First-principles data

| compound | symmetry | system | method | workfunction [eV] |
|---|---|---|---|---|
| Ca2Pt2In(100) surface | C2/c | 4.8 Å thick | GGA-PBEsol | 3.1 |